formula, space group, functional, frequency of the lowest Γ-point optical mode [1/cm], highest zone-centre phonon wavenumber with the longitudinal-optical (LO) correction [1/cm]
beryllium fluoride, P41212, r2SCAN+rVV10, 50, 1007